{"formula": "trigonal ordered HfNbMn3Ga0.5Al0.5", "sg": "#164", "xc": "r²SCAN+DMFT at 600 K with a fixed double counting", "smaller of the magnetic-ion shares of the valence and conduction band edge states in DMFT, taken as 0 when no gap exists or a wide band sets it [%]": 0.00}
{"formula": "rhombohedral Ru2TiCrSrBa2KO12", "sg": "#160", "xc": "r2SCAN", "bulk modulus B [GPa]": 133}